DFT results

herzenbergite (tin(II) sulfide), +2% (100) biaxial strain by PET-OMAD-S (machine-learned potential) (remark: doubtful: it relaxed to a cell whose proportions differ from the given one's by over 8%) -> strain energy per atom 4.784 meV atom⁻¹, average in-plane stress (tensile positive) 1.544 GPa
ordered Mg0.5Hg0.5Se (I-42d), uniaxial [001] strain of +2% by LDA -> strain energy per atom 0.743 meV atom⁻¹, uniaxial stress (tension positive) 0.472 GPa
ordered Sn0.75Ge0.25O2 (P-4m2), biaxially strained by +2% in the (110) plane, cell otherwise fixed by PET-OMat-S+D3(BJ) (machine-learned potential) -> strain energy per atom 10.12 meV atom⁻¹, average in-plane stress (tensile positive) 5.884 GPa
half-Heusler TiPtGe (F-43m), +0.8% (001) biaxial strain by PBEsol -> strain energy per atom 1.154 meV atom⁻¹, average in-plane stress (tensile positive) 1.516 GPa
ordered CuGaS0.5Te1.5 (C2), biaxially strained by +2% in the (001) plane, cell otherwise fixed by PBEsol -> strain energy per atom 8.200 meV atom⁻¹, average in-plane stress (tensile positive) 2.574 GPa
Ba2Bi2O2S3 (C2/m), -2.25% biaxial strain in the (100) plane by CHGNet 0.3.0 (machine-learned potential) -> strain energy per atom 1.874 meV atom⁻¹, average in-plane stress (tensile positive) -0.523 GPa
Na2YBiTe4 (P2/m), biaxially strained by +2% in the (100) plane, cell otherwise fixed by PBEsol -> strain energy per atom 5.118 meV atom⁻¹, average in-plane stress (tensile positive) 1.245 GPa
silicon carbide (SiC) (Imm2), biaxially strained by +3% in the (001) plane, cell otherwise fixed by PBEsol -> strain energy per atom 31.93 meV atom⁻¹, average in-plane stress (tensile positive) 14.25 GPa
Mg2Al2Te4Se (P-3m1), under uniaxial strain of +1% in the [1-100] direction, other dimensions fixed by r2SCAN+rVV10 -> strain energy per atom 0.669 meV atom⁻¹, uniaxial stress (tension positive) 0.751 GPa
delafossite PdCoO2 (R-3m), uniaxial [0001] strain of +1.5% by PBEsol -> strain energy per atom 3.200 meV atom⁻¹, uniaxial stress (tension positive) 6.854 GPa
ordered KNa0.5Li0.5S0.5Se0.5 (Pmm2), -1% (100) biaxial strain by PET-MAD-S 1.6+D3(BJ) (machine-learned potential) -> strain energy per atom 0.917 meV atom⁻¹, average in-plane stress (tensile positive) -0.612 GPa
MgO (Fm-3m), +2.25% uniaxial strain along [111], other dimensions held by optPBE-vdW -> strain energy per atom 4.936 meV atom⁻¹, uniaxial stress (tension positive) 7.664 GPa